Calculated properties

At the r2SCAN meta-GGA level, a Ga atom (bonded to 4 O; 3.86 Å from the defect) at interstitial H (charge -1; as H on metal; nearest metals Zn at 1.6 Å, Zn at 1.7 Å, Zn at 3.0 Å, Ga at 3.1 Å and Zn at 3.2 Å) in a-InGaZnO4 (remark: such values missed their lab check; a learned potential made the glass; usually not the lowest form at this charge) shows a quadrupole coupling C_Q of ⁷¹Ga of -7.4 MHz and a field-gradient asymmetry η of 0.88.
According to LAK on r2SCAN geometries, a Ga atom (with a share of the trapped electrons; neighbours O at 1.90, 1.90 and 1.91 Å; nearest metal Ga at 2.46 Å; 1.57 Å from the defect) at an O vacancy (charge 0; the missing O was bonded to 1 In and 2 Ga; nearest metals Ga at 1.3 Å, Ga at 1.6 Å, In at 2.2 Å, In at 3.4 Å and Ga at 3.4 Å) in amorphous In-Ga-Zn oxide (In:Ga:Zn = 1:4:1) (remark: such values missed their lab check; a learned potential made the glass; the sign means little, as η is near 1) has a quadrupole coupling C_Q of ⁷¹Ga of 19.7 MHz and a field-gradient asymmetry η of 0.92.
At the LAK on r2SCAN geometries level, a Ga atom (bonded to 4 O; 3.78 Å from the defect) at an O vacancy (charge +2; the missing O was bonded to 1 Ga and 2 Zn; nearest metals Zn at 1.9 Å, Ga at 2.4 Å, Zn at 2.5 Å, Ga at 2.8 Å and Zn at 3.6 Å) in amorphous mixed oxide of indium, gallium and zinc in the atomic proportions 1:3:6 (remark: such values missed their lab check; a learned potential made the glass) shows a quadrupole coupling C_Q of ⁷¹Ga of 16.5 MHz.
At the LAK on r2SCAN geometries level, a Ga atom (bonded to 4 O; 3.57 Å from the defect) at interstitial H (charge +1; as a hydroxyl; nearest metals Ga at 2.5 Å, Ga at 2.7 Å, In at 2.7 Å, In at 2.7 Å and Ga at 2.8 Å) in In-Ga-O in the amorphous phase (In:Ga at. ratio 1:1) (remark: such values missed their lab check; a learned potential made the glass) shows a quadrupole coupling C_Q of ⁷¹Ga of 15.5 MHz.
According to r2SCAN meta-GGA, a Ga atom (bonded to 4 O; 3.24 Å from the defect) at interstitial H (charge -1; as H on metal; nearest metals Ga at 1.7 Å, Ga at 1.8 Å, Ga at 3.2 Å, Ga at 3.3 Å and Ga at 3.6 Å) in amorphous Ga-Zn oxide (Ga:Zn = 2:1) (remark: such values missed their lab check; a learned potential made the glass; usually not the lowest form at this charge; includes a lasting rearrangement of the glass) has a quadrupole coupling C_Q of ⁷¹Ga of 14.9 MHz and a field-gradient asymmetry η of 0.30.
At the HSE06 on r2SCAN geometries level, a Ga atom (bonded to 6 O at 1.87 to 2.13 Å) in a-Ga2O3 (melt-quench model no. 4, without defects) (remark: such values missed their lab check; a learned potential made the glass) shows a quadrupole coupling C_Q of ⁷¹Ga of -13.0 MHz.
According to LAK on r2SCAN geometries, a Ga atom (bonded to 5 O; to 4 O without the defect; 2.45 Å from the defect) at an O vacancy holding two H (charge +2; as one H on metal and a hydroxyl; the missing O was bonded to 2 In and 1 Ga; nearest metals In at 2.1 Å, In at 2.4 Å, Ga at 2.4 Å, Ga at 3.2 Å and Zn at 3.5 Å) in amorphous mixed oxide of indium, gallium and zinc in the atomic proportions 3:1:2 (remark: such values missed their lab check; a learned potential made the glass) has a quadrupole coupling C_Q of ⁷¹Ga of -18.5 MHz.
According to r2SCAN meta-GGA, a Ga atom (bonded to 5 O; 3.66 Å from the defect) at an O vacancy (charge +2; the missing O was bonded to 3 In; nearest metals In at 2.3 Å, In at 2.4 Å, In at 2.7 Å, Ga at 3.0 Å and Zn at 3.1 Å) in amorphous mixed oxide of indium, gallium and zinc in the atomic proportions 4:2:3 (remark: such values missed their lab check; a learned potential made the glass; includes a lasting rearrangement of the glass) has a quadrupole coupling C_Q of ⁷¹Ga of 7.3 MHz and a field-gradient asymmetry η of 0.73.
At the r2SCAN meta-GGA level, a Ga atom (bonded to 4 O; 3.36 Å from the defect) at interstitial H (charge -1; as a hydroxyl; nearest metals Ga at 2.4 Å, In at 2.6 Å, Zn at 2.9 Å, Ga at 3.1 Å and Ga at 3.3 Å) in amorphous mixed oxide of indium, gallium and zinc in the atomic proportions 1:1:2 (remark: such values missed their lab check; a learned potential made the glass; metals trap two of the electrons, and in HSE06 such forms are almost never as stable as charge +1; includes a lasting rearrangement of the glass; the sign means little, as η is near 1) shows a quadrupole coupling C_Q of ⁷¹Ga of -7.7 MHz and a field-gradient asymmetry η of 0.90.
According to r2SCAN meta-GGA, a Ga atom (neighbours O at 1.84, 1.84 and 1.86 Å; H at 1.66 Å; nearest metal In at 3.01 Å; 1.66 Å from the defect) at an O vacancy holding one H (charge +1; as H on metal; the missing O was bonded to 1 In, 1 Ga and 1 Zn; nearest metals Ga at 1.8 Å, In at 2.1 Å, Zn at 2.5 Å, Ga at 2.8 Å and Zn at 3.4 Å) in amorphous mixed oxide of indium, gallium and zinc in the atomic proportions 1:2:1 (remark: such values missed their lab check; a learned potential made the glass) has a quadrupole coupling C_Q of ⁷¹Ga of 13.3 MHz and a field-gradient asymmetry η of 0.58.
According to HSE06 on r2SCAN geometries, a Ga atom (bonded to 5 O; 3.61 Å from the defect) at an O vacancy (charge 0; the missing O was bonded to 1 In and 3 Ga; nearest metals In at 1.8 Å, Ga at 1.9 Å, Ga at 2.3 Å, Ga at 2.3 Å and Ga at 3.2 Å) in In-Ga-O in the amorphous phase (In:Ga at. ratio 1:2) (remark: such values missed their lab check; a learned potential made the glass) has a quadrupole coupling C_Q of ⁷¹Ga of -19.6 MHz.
According to r2SCAN meta-GGA, a Ga atom (bonded to 4 O at 1.79 to 1.95 Å) in Ga-Zn-O in the amorphous phase (Ga:Zn at. ratio 1:5) (melt-quench model no. 2, without defects) (remark: such values missed their lab check; a learned potential made the glass) has a quadrupole coupling C_Q of ⁷¹Ga of 29.7 MHz and a field-gradient asymmetry η of 0.71.
At the r2SCAN meta-GGA level, a Ga atom (neighbours O at 1.83, 1.84 and 1.91 Å; H at 1.57 Å; nearest metal Ga at 2.98 Å; 1.57 Å from the defect) at an O vacancy holding one H (charge -1; as H on metal; the missing O was bonded to 2 In and 1 Ga; nearest metals In at 1.7 Å, In at 1.8 Å, In at 2.1 Å, In at 3.0 Å and In at 3.6 Å) in amorphous mixed oxide of indium, gallium and zinc in the atomic proportions 4:1:1 (remark: such values missed their lab check; a learned potential made the glass; it may ionize in a larger cell; metals trap two of the electrons, and in HSE06 such forms are almost never as stable as charge +1) shows a quadrupole coupling C_Q of ⁷¹Ga of 18.8 MHz and a field-gradient asymmetry η of 0.79.
According to LAK on r2SCAN geometries, a Ga atom (bonded to 5 O; 3.13 Å from the defect) at interstitial H (charge -1; as a hydroxyl; nearest metals Zn at 2.4 Å, Zn at 2.5 Å, Zn at 2.8 Å, In at 2.9 Å and Ga at 2.9 Å) in amorphous mixed oxide of indium, gallium and zinc in the atomic proportions 1:3:2 (remark: such values missed their lab check; a learned potential made the glass; metals trap two of the electrons, and in HSE06 such forms are almost never as stable as charge +1; the sign means little, as η is near 1) has a quadrupole coupling C_Q of ⁷¹Ga of -14.9 MHz.
According to HSE06 on r2SCAN geometries, a Ga atom (bonded to 4 O; 2.82 Å from the defect) at an O vacancy (charge +2; the missing O was bonded to 1 In and 3 Ga; nearest metals In at 2.0 Å, Ga at 2.2 Å, Ga at 2.4 Å, Ga at 2.8 Å and Ga at 3.3 Å) in amorphous In-Ga oxide (In:Ga = 1:5) (remark: such values missed their lab check; a learned potential made the glass; includes a lasting rearrangement of the glass; the sign means little, as η is near 1) has a quadrupole coupling C_Q of ⁷¹Ga of -12.1 MHz.
According to r2SCAN meta-GGA, a Ga atom (bonded to 5 O; 3.87 Å from the defect) at interstitial H (charge -1; as H on metal; nearest metals In at 2.0 Å, Ga at 2.1 Å, In at 2.2 Å, Ga at 2.6 Å and Ga at 3.0 Å) in amorphous mixed oxide of indium, gallium and zinc in the atomic proportions 2:2:1 (remark: such values missed their lab check; a learned potential made the glass; usually not the lowest form at this charge) has a quadrupole coupling C_Q of ⁷¹Ga of -19.5 MHz and a field-gradient asymmetry η of 0.21.
According to LAK on r2SCAN geometries, a Ga atom (bonded to 4 O; 3.86 Å from the defect) at an O vacancy holding one H (charge -1; as H on metal; the missing O was bonded to 2 In, 1 Ga and 1 Zn; nearest metals In at 1.5 Å, In at 1.8 Å, In at 2.6 Å, In at 2.8 Å and Ga at 3.4 Å) in amorphous In-Ga-Zn oxide (In:Ga:Zn = 2:3:1) (remark: such values missed their lab check; a learned potential made the glass; metals trap two of the electrons, and in HSE06 such forms are almost never as stable as charge +1) has a quadrupole coupling C_Q of ⁷¹Ga of -19.5 MHz.
According to r2SCAN with semicore states, a Ga atom (bonded to 5 O at 1.89 to 2.18 Å) in amorphous In-Ga oxide (In:Ga = 3:1) (defect-free, quenched sample 2) (remark: such values missed their lab check; a learned potential made the glass) has a quadrupole coupling C_Q of ⁷¹Ga of -7.2 MHz.
At the HSE06 on r2SCAN geometries level, a Ga atom (bonded to 4 O; 3.75 Å from the defect) at an O vacancy holding two H (charge +2; as one H on metal and a hydroxyl; the missing O was bonded to 3 Ga; nearest metals Ga at 1.8 Å, Ga at 1.9 Å, Ga at 2.2 Å, Ga at 3.4 Å and Ga at 3.7 Å) in Ga-Zn-O in the amorphous phase (Ga:Zn at. ratio 5:1) (remark: such values missed their lab check; a learned potential made the glass) shows a quadrupole coupling C_Q of ⁷¹Ga of -18.9 MHz.
According to r2SCAN meta-GGA, a Ga atom (bonded to 5 O; 2.48 Å from the defect) at an O vacancy (charge 0; the missing O was bonded to 2 Ga and 1 Zn; nearest metals Zn at 1.5 Å, Ga at 1.6 Å, Ga at 2.3 Å, Ga at 2.5 Å and Ga at 3.4 Å) in amorphous mixed oxide of indium, gallium and zinc in the atomic proportions 2:1:1 (remark: such values missed their lab check; a learned potential made the glass) has a quadrupole coupling C_Q of ⁷¹Ga of -10.1 MHz and a field-gradient asymmetry η of 0.84.
At the r2SCAN meta-GGA level, a Ga atom (bonded to 6 O at 1.91 to 2.12 Å) in In-Ga-O in the amorphous phase (In:Ga at. ratio 2:1) (melt-quench model no. 2, without defects) (remark: such values missed their lab check; a learned potential made the glass; the sign means little, as η is near 1) shows a quadrupole coupling C_Q of ⁷¹Ga of 17.1 MHz and a field-gradient asymmetry η of 0.92.
According to HSE06 on r2SCAN geometries, a Ga atom (bonded to 4 O at 1.80 to 1.86 Å) (the higher in coupling of 2 such) in Ga-Zn-O in the amorphous phase (Ga:Zn at. ratio 1:1) (melt-quench model no. 1, without defects) (remark: such values missed their lab check; a learned potential made the glass; the sign means little, as η is near 1) has a quadrupole coupling C_Q of ⁷¹Ga of 14.4 MHz.